With r2SCAN, we obtain for BaFe$_{2}$H$_{6}$(10$\bar{1}$1) (space group P6/mmm) (12.3 Å film) a surface energy of 0.65 J/m2. Calculations on AgBaTe$_{3}$V(010) (space group P2$_{1}$/m) (8.5 Å film) with r2SCAN yield a surface energy of 0.40 J/m2. Calculations on a neutral Li interstitial in Ca2GeP2 (space group Cmc21) (30-atom cell, from the pure elements) with r²SCAN+D3(BJ)-ATM yield a formation energy of 0.26 eV. With r2SCAN, we obtain for a (010) film of PdNi2P (about 8 Å thick (on the ordered crystal's own axes)) a density of states within about 0.2 eV of the Fermi level of 0.579 states/eV per atom. With rVV10, we obtain for a Ta-for-Hf substitution ($\mathrm{Ta_{Hf}}$) in Be$_{17}$Hf$_{2}$ (space group R$\bar{3}$m) (1 in 4) a substitution energy of 0.35 eV. Calculations on P$_{2}$Pd$_{8}$Sb(100) (space group C2/m) (10.6 Å film) with v2-sregTM yield a work function of 4.72 eV. Calculations on a Ca-for-Cu substitution ($\mathrm{Ca_{Cu}}$) in chalcopyrite copper thiogallate (space group I$\bar{4}$2d) (1 in 10) with HSE06 (remark: doubtful: it includes the strain energy of another functional's geometry) yield a substitution energy of -0.35 eV. With MGGAC, we obtain for ZrFe4P2 (space group P42/mnm) a density of states within about 0.4 eV of the Fermi level of 0.651 states/eV per atom, a spin polarisation near the Fermi level of -30.39 % and a largest spin moment on one atom of 2.259 μB. With r2SCAN, we obtain for Cu$_{4}$Ga$_{2}$ScTi (space group P4/mmm) a net magnetic moment of 0.13 μB/atom. Calculations on a neutral Y-on-Pt antisite ($\mathrm{Y_{Pt}}$) (5-fold site) in Al$_{4}$Pt$_{3}$TiY$_{2}$ (space group P$\bar{4}$m2) (30-atom cell) with r2SCAN yield a density of states within about 0.4 eV of the Fermi level of 0.567 states/eV per atom. Calculations on a neutral Hg-on-Te antisite ($\mathrm{Hg_{Te}}$) (3-fold site) in Cd$_{2}$HgTe$_{3}$ (space group C2) (24-atom cell) with HSE12s yield a theoretical widest gap near the Fermi level of 0.663 eV and a theoretical gap between filled and empty levels of 0.663 eV. Calculations on the (10-10) surface of Tl2MnGeCl6 (space group R-3) (8.3 Å film) with PBEsol (remark: not the ground state) yield a mean distance to the nearest neighbour of 2.480 Å, a distance between the film's outermost nuclei of 9.002 Å and a shortest distance between two atoms of 2.277 Å.